Computed values

compound, space group, case, method, remark, result
4H-SiC, P63mc, "B on Si's site next to Ge on Si's site, 4H polytype, charge -1, on the Si site with 4 C at 1.89 to 1.90 Å, atom: B with 4 C at 1.74 to 1.79 Å, part of the defect", PBEsol ΔSCF on r²SCAN geometries, "such values missed their lab check, which had only other elements", core-level B 1s binding-energy shift (relative to B on Si's site at charge -1) -0.03 eV
OH-terminated α-cristobalite SiO2(101) bearing 4.9 single Si–OH groups per square nanometer, -, "B atom (in a molecule with no bond to the surface; bonded to 3 O) of intact adsorbed B(OMe)3, coverage 0.61 × 10¹⁴ cm⁻²", PBEsol ΔSCF on r²SCAN+rVV10 geometries, not checked against measurements, core-level B 1s binding-energy shift (relative to B bonded to 3 O in gaseous B(OMe)3) 0.77 eV
h-boron nitride, -, "B_{N}–Al_{B} pair, at the measured lattice, charge -2, atom: B with 3 B at 1.60 to 1.79 Å and 1 Al at 1.88 Å, part of the defect", PBEsol ΔSCF on r²SCAN geometries, "such values missed their lab check, which had only other elements", core-level B 1s binding-energy shift (relative to the perfect crystal) -7.21 eV